DFT results

PdPtSi2 [Pmc21] (on the lattice of CoPtSi2) was studied in GGA-PBEsol, where its ρ(300 K) equals 14.2 micro-ohm cm.